La on Al's site with added H near the interface of amorphous Al2O3 on amorphous InGaZnO4, 1.1 Å into the amorphous Al2O3 from interface 1 / HSE06 hybrid DFT (remark: one site in one model; shallow levels aren't counted; includes a wider rearrangement of the stack) / thermodynamically stable charge state for all Fermi levels in the gap of amorphous InGaZnO4: 1 e
Ba-doped polar orthorhombic Hf0.5Zr0.5O2 (Pca2₁) with Ba on 6.25% of cation sites and charge-compensating vacancies on 3.12% of O sites, clamped to the polar phase's (111) plane at 0% biaxial strain, in its own lowest orientation, one quasi-random Hf15Zr15Ba2O62 cell / r²SCAN+rVV10 / average QTAIM atomic charge of Ba: 1.53 e / average QTAIM atomic charge of Hf: 2.72 e / average QTAIM atomic charge of Zr: 2.67 e / average QTAIM atomic charge of O: -1.35 e
a-In–Ga–Zn–O with cation ratio In:Ga:Zn = 1:1:4, Zn atom (bonded to 3 O; to 4 O without the defect; 2.06 Å from the defect) at an O vacancy (charge 0; the missing O was bonded to 3 Zn; nearest metals Zn at 1.6 Å, Zn at 1.7 Å, Zn at 2.1 Å, Zn at 3.0 Å and Zn at 3.0 Å) / LAK on r²SCAN geometries (remark: such values missed their lab check; a learned potential made the glass) / ⁶⁷Zn NMR quadrupolar coupling parameter C_Q: -32.9 MHz
Mg/Mg(0001), single adatom at a B-type step / transition-state theory on PBEsol with r²SCAN+rVV10's prefactor (remark: the same calculation in r2SCAN+rVV10 missed its lab check on barriers) / ledge-diffusion hop rate per path along the step bottom at 25 °C: 8.9e+09 s⁻¹ / ledge-diffusion hop rate per path along the step bottom at 100 °C: 2.8e+10 s⁻¹ / ledge-diffusion hop rate per path along the step bottom at 250 °C: 1e+11 s⁻¹